Simulation summary

Within HSE06, the (001) surface of orthorhombic Pt$_3$Si (space group Pnma) (5.5 Å thin film) (remark: doubtful: it includes the strain energy of another functional's geometry) is found to have an E$_{surf}$ of 1.79 J m⁻². rhombohedral In$_4$Al$_2$P$_3$As$_3$ (space group R3) was studied in PBEsol, where its calculated largest E$_g$ near the Fermi energy equals 0.586 eV and its calculated electronic gap between occupied and empty levels equals 0.586 eV. Neutral F$_\text{i}$ in tetragonal Cs$_3$NbO$_8$ (space group I$\bar{4}$2m) (24-site supercell) was studied in GAM, where its cell spin magnetic moment equals 1 μ_B and its largest atomic spin magnetic moment equals 0.342 μ_B. Within HSE06, Ti$_\text{Zr}$ (13-fold site) in trigonal Zr$_6$RuBi$_2$ (space group P31m) (1 of 18 replaced) is found to have a DOS near E$_F$ (about ±0.4 eV) of 0.569 states/eV per atom.